{"formula": "HfFeRhAl", "case": "(110) film, about 9 Å thick, with Ga for the outermost Al", "xc": "PBEsol+DMFT", "largest persistent d-electron local moment in the paramagnet [μB]": 1.088, "maximum equal-time d-shell moment [μB]": 2.004, "ratio of the quasiparticle effective mass to the band mass": 1.760}